Computed values

Formula & Symmetry & System & Theory & Result \\
\hline
CuSnO2 & P4mm & - & r2SCAN+rVV10 & density of electronic states g(E) within roughly 0.2 eV on either side of the Fermi level 0.381 states/eV per atom; mean magnitude of the group velocity on the Fermi surface 3.696 10⁵ m/s \\
Mo₂SeS₃ & P3m1 & +1.6% biaxial strain in the (0001) plane & rev-vdW-DF2 & (0001) out-of-plane strain -0.673 % \\